We ran hybrid DFT (HSE06) on S<sub>N</sub> in cubic InN (space group F-43m, #216) (remark: further charges may be stable) and found that its charge-state transition level (+/0) referenced to the VBM is 0.47 eV and its charge-state transition level (+/0) under the CBM is 0.00 eV. We ran hybrid DFT (HSE06) on a (001) slab of triclinic BaY<sub>2</sub>Si<sub>2</sub>O<sub>7</sub>F<sub>2</sub> (space group P-1, #2) (Y-terminated, with F beneath, from the bulk band edges) and found that its ionization potential is 7.0 eV. We ran HSE06 on a learned potential's paths on migration of the Y vacancy in orthorhombic Y<sub>3</sub>SbO<sub>7</sub> (space group Cmcm, #63) (ion charge: 3, path: the easiest) and found that its diffusion barrier is 2.50 eV. When Se on Si's site in Ag2SiSe3 (space group P21/c) is calculated with r²SCAN with HSE06 band edges (remark: further charges may be stable), the number of unpaired electrons per defect of charge 0 is 0.00, the number of unpaired electrons per defect of charge -1 is 1 and the number of unpaired electrons per defect of charge -2 is 0.00. We ran DFT (r2SCAN) on a (011) slab of orthorhombic Li<sub>2</sub>CuO<sub>2</sub> (space group Immm, #71) (Li-terminated, with O beneath, from the bulk band edges) and found that its ionization potential is 3.3 eV. We ran r²SCAN with HSE06 band edges on Cl<sub>O</sub> in monoclinic Sr<sub>3</sub>W<sub>2</sub>O<sub>9</sub> (space group C2/c, #15) (at (0.16, 0.01, 0.41), Wyckoff 8f, defect E<sub>form</sub> minimized over allowed chemical potentials) (remark: further charges may be stable) and found that its midgap formation energy is 1.06 eV. When a (101) slab of orthorhombic LaRhPd (space group Imma, #74) (La-terminated, with Rh<sub>2</sub>Pd beneath) is calculated with DFT (r2SCAN), the work function φ is 1.9 eV. We ran DFT (r2SCAN) on the (010) surface of LaP5 (space group P21/m) (ending in P over half a plane of P, half a plane of P, P and La2P2) and found that its outward displacement of the outermost P atoms relative to the slab centre is -0.50 angstrom.